DFT results

At the r²SCAN level, a two-dimensional structure of CdMoO6Se (biaxial in-plane strain ε = +0.5%) shows an average nearest-neighbor distance ⟨d_NN⟩ of 1.806 Å, an out-of-plane distance between the outermost atoms of 7.808 Å, a smallest first-neighbour distance of molybdenum of 1.701 Å and a longest Mo–neighbour distance in the first coordination sphere of 1.897 Å.

At the HSE06 level, lanthanum oxyfluoride in P4/nmm shows a calculated bandgap energy of 3.76 eV.